At the r²SCAN shifted to the HSE06 gap level, Rb2BaMo2O8 (R-3m) shows a photon energy hν at the 1 per micron onset of direct absorption of 6.16 eV, a calculated excess of the optical onset over the energy gap of 0.13 eV, a photon energy hν at the 10 per micron onset of direct absorption of 6.21 eV, an absorption coefficient at 589 nm from direct transitions of 0.00 per μm and an ideal solar cell efficiency η (thickness L = 0.5 μm, direct absorption) of 0.0 %. According to DFT (r2SCAN), Ti2Pd9Pt (P4/mmm) has a volume of 14.9 A^3/atom. At the hybrid DFT (HSE06) level, Tl4NpSe4 (C2/m) shows a calculated VBM–CBM gap of 1.24 eV. According to DFT (r2SCAN), TiVS3 (P2_1/m) has a Pugh ratio (K/G) of 1.45, a longitudinal speed of sound of 5.97 km/s, a vt of 3.57 km/s, an average elastic wave velocity vm of 3.95 km/s, a Debye characteristic temperature of 453 K and a κ_min of 1.1 W/m-K.